Computed values

## MgFeAlO₄ in P4₁22
r2SCAN+U results
n(Fe 3d) per atom summed over filled states: 5.7
Fe 3d-band center vs. VBM (occupied states): -5.16 eV
n(Al 3p) per atom summed over filled states: 0.7
Al 3p-band center vs. VBM (occupied states): -3.72 eV
n(O 2p) per atom summed over filled states: 5.3
O 2p-band center vs. VBM (occupied states): -2.31 eV